Boltzmann equation in r2SCAN+rVV10 run on Ca₄Te₃S (R3m) finished: proportion of κ_L due to wave-like phonon tunnelling at room temperature (Boltzmann equation, r2SCAN) = 6.74 %, κ_ph anisotropy ratio (max/min, 300 K, r2SCAN-BTE) = 3.05, smallest eigenvalue of the κ_L tensor at room temperature (r2SCAN-BTE) = 0.57 W/(m·K), r2SCAN Boltzmann-equation mean phonon linewidth relative to frequency at room temperature = 3.14 %, BTE-calculated mean phonon thermal conductivity κ_ph at room temperature using the r²SCAN functional = 1.35 W/(m·K), average lattice thermal conductivity at room temperature for a grain size of 20 nm (r2SCAN+rVV10) = 0.970 W/(m·K)